Simulation summary

crystal & system & theory & remark & distance from the Zn atom to its nearest neighbour, Te (charge +1) [Å] & displacement of the Zn atom from the lattice site (charge +1) [Å] & distance from the Zn atom to its nearest neighbour, Te (charge 0) [Å] & displacement of the Zn atom from the lattice site (charge 0) [Å] & distance from the Zn atom to its nearest neighbour, Te (charge -1) [Å] & displacement of the Zn atom from the lattice site (charge -1) [Å] \\
\hline
2H-MoTe$_{2}$ & substitutional Zn on the Mo site & DD-RSH-CAM & this charge state isn't settled & 2.70 & 1.00 & 2.68 & 1.02 & 2.73 & 0.32 \\